At the r2SCAN ΔSCF on r2SCAN+rVV10 geometries level, a C atom (in C8H13Pt; bonded to 3 H and Pt; C-Pt 2.02 Å) of the adsorbed product of the step Pt(MeCp)Me3 → Pt(MeCp)Me2* + Me* on adsorbate-free Rh(111) (coverage 1.01 per nm²) (remark: its lab check passed, but had no case like this; the product may have lower forms) shows a BE(C 1s) relative to the Fermi edge with single-line experimental calibration of 283.33 eV. At the HSE06 ΔSCF on r2SCAN+rVV10 geometries level, a C atom (in C5H5; bonded to 2 C, and to Si of the surface) of reacted MgCp2 (turned into C10H10ClMg (with Cl from the slab, on Cl and Si)) on Si0.5Ge0.5(100)-(2×1):Cl with one Cl per dimer atom (coverage 0.82 per nm²) (remark: its lab check passed, but had no case like this; one random arrangement of the alloy; other products may be lower; less sure, as electrons probably drifted into a level that the hole pulls down) shows a C 1s core-level binding energy (CLBE, from the surface's pre-adsorption vacuum level, aligned to one measured peak) of 289.38 eV. At the r2SCAN ΔSCF on r2SCAN+rVV10 geometries level, a C atom (in CH3; bonded to 3 H, and to Si of the surface) of reacted AlMe3 (split into C2H6Al (on Si) and CH3 (on Si)) on bare Si(111), with adatoms and rest atoms (2×2) (coverage 0.65 per nm²) (remark: its lab check passed, but had no case like this; the real surface's full reconstruction is left out; other products may be lower) shows a C 1s core-level binding energy (CLBE, from the surface's pre-adsorption vacuum level, aligned to one measured peak) of 288.56 eV. According to PBEsol ΔSCF on r2SCAN+rVV10 geometries, a C atom (in a molecule with no bond to the surface; bonded to 3 H and N; one of 2 alike) of intact adsorbed SiH3(NMe2) on α-cristobalite SiO2(101) with 4.9 single silanols per nm² (coverage 0.61 per nm²) (remark: its lab check passed, but had no case like this) has a C 1s core-level binding energy (CLBE, from the surface's pre-adsorption vacuum level, aligned to one measured peak) of 291.44 eV. According to r2SCAN ΔSCF on r2SCAN+rVV10 geometries, a C atom (in C2H6N; bonded to 3 H and N; C-N 1.48 Å; one of 2 alike) of the adsorbed product of the step Hf(NMe2)3* → Hf(NMe2)2* + NMe2* (earlier: Hf(NMe2)4 dissociates at its bond to NMe2) on InGaZnO4 (amorphous, bare surface) (coverage 0.86 per nm²) (remark: its lab check passed, but had no case like this; one small patch, and a learned potential made the glass; the product may have lower forms) has a C 1s core-level binding energy (CLBE, from the surface's pre-adsorption vacuum level, aligned to one measured peak) of 291.57 eV. According to r2SCAN ΔSCF on r2SCAN+rVV10 geometries, a C atom (bonded to 3 H and Zn) of intact adsorbed ZnMe2 on OH-terminated m-HfO2(-111) (terminal OH: 2.3 nm⁻², bridging OH: 2.3 nm⁻²) (coverage 0.76 per nm²) (remark: its lab check passed, but had no case like this) has a C 1s core-level binding energy (CLBE, from the surface's pre-adsorption vacuum level, aligned to one measured peak) of 288.43 eV. According to HSE06 ΔSCF on r2SCAN+rVV10 geometries, a C atom (in C4H10AlO; bonded to 3 H and C; one of 2 alike) of the adsorbed product of the step O-H* + AlMe2(OiPr) → O-AlMe(OiPr)* + CH4 on OH-terminated anatase TiO2(001) (4.7 terminal OH nm⁻²) (coverage 0.78 per nm²) (remark: its lab check passed, but had no case like this; the real surface's full reconstruction is left out; the product may have lower forms) has a C 1s core-level binding energy (CLBE, from the surface's pre-adsorption vacuum level, aligned to one measured peak) of 289.97 eV. At the PBEsol ΔSCF on r2SCAN+rVV10 geometries level, a C atom (bonded to 2 H, N and C; one of 6 alike) of intact adsorbed Ta(NtBu)(NEt2)3 on adsorbate-free Mo(110) (coverage 0.65 per nm²) (remark: its lab check passed, but had no case like this) shows a BE(C 1s) relative to the Fermi edge with single-line experimental calibration of 285.43 eV. At the r2SCAN ΔSCF on r2SCAN+rVV10 geometries level, a C atom (in CH2O; bonded to 2 H and O, and to Ir of the surface) of the adsorbed product of the step OMe* → H2C=O* + H* (earlier: OMe is adsorbed alone) on adsorbate-free Ir(111) (coverage 0.98 per nm²) (remark: the product may have lower forms) shows a BE(C 1s) relative to the Fermi edge with single-line experimental calibration of 284.32 eV. According to RPBE ΔSCF on r2SCAN+rVV10 geometries, a C atom (bonded to 2 H and 2 C) of intact adsorbed EtCOOH on bare cubic TaN(100), distorted (coverage 0.65 per nm²) (remark: its lab check passed, but had no case like this; the thin slab distorts; the surface is metastable, as it has a lower form; the slab is probably too thin, so it may be 0.4 eV off; at best metastable, as a reacted form is lower; the hole is probably overscreened in this small cell) has a BE(C 1s) relative to the Fermi edge with single-line experimental calibration of 286.07 eV. At the PBEsol ΔSCF on r2SCAN+rVV10 geometries level, a C atom (in CH3; bonded to 3 H, and to Ga of the surface) of reacted AlMe2(OiPr) (split into C4H10AlO (on Ga and N) and CH3 (on Ga)) on bare GaN(10-10) (coverage 1.01 per nm²) (remark: its lab check passed, but had no case like this; other products may be lower) shows a C 1s core-level binding energy (CLBE, from the surface's pre-adsorption vacuum level, aligned to one measured peak) of 288.39 eV. At the r2SCAN ΔSCF on r2SCAN+rVV10 geometries level, a C atom (in C11H24HfN3, which has no bond to the surface; bonded to H, 2 C and Hf; one of 5 alike) of reacted HfCp(NMe2)3 (turned into C11H24HfN3 (with H from the slab, with no bond to the surface)) on TiN(111) with a complete O monolayer at the would-be N positions and 1/3 ML of H bound to O (coverage 0.62 per nm²) (remark: its lab check passed, but had no case like this; an idealized termination; other products may be lower; the hole is probably overscreened in this small cell; a charge-transfer final state, so the main line may lie higher) shows a BE(C 1s) relative to the Fermi edge with single-line experimental calibration of 285.88 eV. According to PBEsol ΔSCF on r2SCAN+rVV10 geometries, a C atom (bonded to O and 2 C, and to Pd of the surface; C-O 1.33 Å, C-C 1.47 to 1.53 Å, C-surface Pd 2.12 Å) of intact adsorbed hexafluoroacetylacetone (enol) on bare Pd(111) (coverage 0.95 per nm²) (remark: its lab check passed, but had no case like this) has a BE(C 1s) relative to the Fermi edge with single-line experimental calibration of 285.69 eV. According to HSE06 ΔSCF on r2SCAN+rVV10 geometries, a C atom (in C2H8N, which has no bond to the surface; bonded to 3 H and N; one of 2 alike) of reacted HNMe2 (turned into C2H8N (with H from the slab, with no bond to the surface)) on cubic (zinc-blende) ZnS(110) with a 1:1 H2S:top-layer Zn ratio, one third of the H2S split to SH + H (coverage 0.82 per nm²) (remark: its lab check passed, but had no case like this; the surface is metastable, as it has a lower form; other products may be lower) has a C 1s core-level binding energy (CLBE, from the surface's pre-adsorption vacuum level, aligned to one measured peak) of 291.64 eV. According to r2SCAN ΔSCF on r2SCAN+rVV10 geometries, a surface C atom (bonded to 3 C, and to B of the adsorbate; 0.1 Å above the adsorbate-free surface's top heavy atom) beside reacted BCl3 (split into BCl2 (on C) and Cl (on C)) on bare (100) face of diamond, reconstructed 2×1 with symmetric dimers (coverage 0.99 per nm²) (remark: its lab check passed, but had no case like this; other products may be lower) has a C 1s core-level binding energy (CLBE, from the surface's pre-adsorption vacuum level, aligned to one measured peak) of 290.51 eV, a C 1s core-level shift with respect to the substrate line of -0.44 eV, an initial-state component of the C 1s binding energy shift with respect to the substrate line of -0.38 eV and a C 1s XPS shift due to final-state effects, measured from the substrate's own peak of -0.06 eV. According to HSE06 ΔSCF on r2SCAN+rVV10 geometries, a C atom (bonded to 3 H and Pt; C-Pt 1.99 Å) of intact adsorbed Pt(MeCp)Me3 on beta-Si3N4 (0001) (clean surface) (coverage 0.67 per nm²) (remark: its lab check passed, but had no case like this; the surface is metastable, as it has a lower form; partly dissociated, with a bond stretched by over 18%; at best metastable, as a reacted form is lower) has a C 1s core-level binding energy (CLBE, from the surface's pre-adsorption vacuum level, aligned to one measured peak) of 290.98 eV. At the PBEsol ΔSCF on r2SCAN+rVV10 geometries level, a C atom (in C2H6Al; bonded to 3 H and Al; C-Al 1.95 Å) of the adsorbed product of the step AlMe3 → AlMe2* + Me* on bare InP(110) (coverage 0.68 per nm²) (remark: its lab check passed, but had no case like this; the product may have lower forms) shows a C 1s core-level binding energy (CLBE, from the surface's pre-adsorption vacuum level, aligned to one measured peak) of 288.35 eV. According to r2SCAN ΔSCF on r2SCAN+rVV10 geometries, a C atom (in C2H5Zn; bonded to 2 H, C and Zn) of the adsorbed product of the step O-H* + ZnEt2 → O-ZnEt* + C2H6 on hydroxylated rutile SnO2(110), with 4.7 terminal OH and 4.7 bridging OH per nm² (coverage 0.78 per nm²) (remark: its lab check passed, but had no case like this; the product may have lower forms) has a C 1s core-level binding energy (CLBE, from the surface's pre-adsorption vacuum level, aligned to one measured peak) of 288.79 eV. According to RPBE ΔSCF on r2SCAN+rVV10 geometries, a C atom (bonded to H, O and 2 C; C-O 1.42 Å, C-C 1.52 Å) of intact adsorbed Hf(OiPr)4 on bare Ru(0001) (coverage 0.63 per nm²) (remark: its lab check passed, but had no case like this; a charge-transfer final state, so the main line may lie higher) has a BE(C 1s) relative to the Fermi edge with single-line experimental calibration of 286.37 eV. At the HSE06 ΔSCF on r2SCAN+rVV10 geometries level, a C atom (in a molecule with no bond to the surface; bonded to 4 C) of intact adsorbed dicobalt hexacarbonyl tert-butylacetylene on hydroxylated alpha-phase Al2O3 (0001) with 15.3 × 10¹⁴ bridging OH groups per cm² (coverage 0.73 per nm²) (remark: its lab check passed, but had no case like this) shows a C 1s core-level binding energy (CLBE, from the surface's pre-adsorption vacuum level, aligned to one measured peak) of 290.32 eV. According to r2SCAN ΔSCF on r2SCAN+rVV10 geometries, a C atom (bonded to O and 2 C, and to Pt of the surface; C-O 1.36 Å, C-C 1.49 to 1.53 Å, C-surface Pt 2.11 Å) of intact adsorbed hexafluoroacetylacetone (enol) on adsorbate-free Pt(111) (coverage 0.94 per nm²) (remark: its lab check passed, but had no case like this) has a BE(C 1s) relative to the Fermi edge with single-line experimental calibration of 285.53 eV. According to PBEsol ΔSCF on r2SCAN+rVV10 geometries, a C atom (in CO; bonded to O, and to 3 Cu of the surface; one of 2 alike) of the adsorbed product of the step Co(C5H5)(CO)* → Co(C5H5)* + CO* (earlier: CoCp(CO)2 dissociates at its bond to CO) on bare Cu(111) (coverage 1.14 per nm²) (remark: its lab check passed, but had no case like this; may be in another magnetic state; the product may have lower forms) has a BE(C 1s) relative to the Fermi edge with single-line experimental calibration of 285.77 eV. At the r2SCAN ΔSCF on r2SCAN+rVV10 geometries level, a C atom (in CH2; bonded to 2 H, and to 2 Al of the surface) of the adsorbed product of the step Me* → CH2* + H* (earlier: Me is adsorbed alone) on adsorbate-free Al(111) (coverage 0.91 per nm²) (remark: its lab check passed, but had no case like this; the product may have lower forms) shows a BE(C 1s) relative to the Fermi edge with single-line experimental calibration of 282.46 eV. According to PBEsol ΔSCF on r2SCAN+rVV10 geometries, a C atom (bonded to 3 H and Si; one of 3 alike) of intact adsorbed trimethyl(pyrrolidino)silane on adsorbate-free W(110) (coverage 0.88 per nm²) (remark: its lab check passed, but had no case like this) has a BE(C 1s) relative to the Fermi edge with single-line experimental calibration of 284.22 eV. According to PBEsol ΔSCF on r2SCAN+rVV10 geometries, a C atom (in C16H41HfN4; bonded to 2 H, N and C; one of 8 alike) of reacted Hf(NEt2)4 (turned into C16H41HfN4 (with H from the slab, on O)) on surface-hydroxylated m-ZrO2(-111) (4.5 OH_br/nm²) (coverage 0.56 per nm²) (remark: its lab check passed, but had no case like this; other products may be lower) has a C 1s core-level binding energy (CLBE, from the surface's pre-adsorption vacuum level, aligned to one measured peak) of 290.28 eV. At the PBEsol ΔSCF on r2SCAN+rVV10 geometries level, a C atom (bonded to N and 2 C, and to Co of the surface) of intact adsorbed benzotriazole on bare Co(0001) (coverage 1.19 per nm²) (remark: its lab check passed, but had no case like this) shows a BE(C 1s) relative to the Fermi edge with single-line experimental calibration of 285.50 eV. According to r2SCAN ΔSCF on r2SCAN+rVV10 geometries, a C atom (in C2H3O2; bonded to 3 H and C) of reacted acetic acid (split into C2H3O2 (on Y) and H (on O)) on hydroxylated cubic bixbyite Y2O3(111) (3.1 bridging OH/nm²) (coverage 0.52 per nm²) (remark: its lab check passed, but had no case like this; other products may be lower) has a C 1s core-level binding energy (CLBE, from the surface's pre-adsorption vacuum level, aligned to one measured peak) of 289.94 eV. According to RPBE ΔSCF on r2SCAN+rVV10 geometries, a C atom (bonded to H and 2 C, and to Al of the surface) of intact adsorbed phenol on bare RuAl(110) (coverage 1.00 per nm²) (remark: its lab check passed, but had no case like this) has a BE(C 1s) relative to the Fermi edge with single-line experimental calibration of 284.27 eV. According to r2SCAN ΔSCF on r2SCAN+rVV10 geometries, a C atom (in C7H12NOZr; bonded to 3 H and N; one of 2 alike) of the adsorbed product of the step O-Zr(C5H5)(NMe2)2* + H2O → O-Zr(C5H5)(NMe2)(OH)* + HNMe2 (earlier: ZrCp(NMe2)3 binds at O-H and loses NMe2 as HNMe2) on hexagonal La2O3(0001) hydroxylated to 10.0 OH groups/nm² (coverage 0.83 per nm²) (remark: its lab check passed, but had no case like this; one of several forms of this termination; the surface is metastable, as it has a lower form; the product may have lower forms; a little less sure, as it converged slowly) has a C 1s core-level binding energy (CLBE, from the surface's pre-adsorption vacuum level, aligned to one measured peak) of 289.18 eV. At the PBEsol ΔSCF on r2SCAN+rVV10 geometries level, a C atom (in C4H12NSi; bonded to 3 H and Si, and to Ta of the surface) of reacted SiMe2(NMe2)2 (split into C4H12NSi (on Ta), C2H5N (on Ta) and H (on Ta)) on adsorbate-free Ta(110) (coverage 0.81 per nm²) (remark: its lab check passed, but had no case like this; other products may be lower) shows a BE(C 1s) relative to the Fermi edge with single-line experimental calibration of 284.09 eV. At the HSE06 ΔSCF on r2SCAN+rVV10 geometries level, a C atom (in C2H3O2; bonded to 3 H and C) of reacted acetic acid (split into C2H3O2 (on C and Si) and H (on C)) on 4H-SiC slab with a bare (11-20) face (coverage 0.93 per nm²) (remark: other products may be lower) shows a C 1s core-level binding energy (CLBE, from the surface's pre-adsorption vacuum level, aligned to one measured peak) of 289.78 eV and a C 1s core-level shift with respect to the substrate line of 1.88 eV. According to r2SCAN ΔSCF on r2SCAN+rVV10 geometries, a C atom (bonded to 3 H and C) of intact adsorbed BuSH on p(2×2) asymmetric-dimer reconstruction of clean Ge(100) (coverage 0.78 per nm²) (remark: its lab check passed, but had no case like this) has a C 1s core-level binding energy (CLBE, from the surface's pre-adsorption vacuum level, aligned to one measured peak) of 289.61 eV.